Simulation summary

According to r2SCAN meta-GGA, RuOs3Si4 (space group R3) has a ΔHf of -0.45 eV atom⁻¹. According to r2SCAN meta-GGA, intermetallic PaHfMo2 (space group No. 225) has a density of 13.10 g/cc, an E_hull (compound itself excluded from the hull) of 89 meV per atom, a crystal binding energy relative to isolated atoms of 6.03 eV atom⁻¹ and a total DOS at the Fermi energy of 0.85 per eV per atom. At the vdW-DF-cx level, Sr3Cu2O4Br2 (space group No. 139) shows a net magnetization of 0.00 μB per atom. At the r2SCAN+rVV10 level, ScIn2GaCl6 (space group Fm-3m) shows an average electron effective mass of 0.69 m0.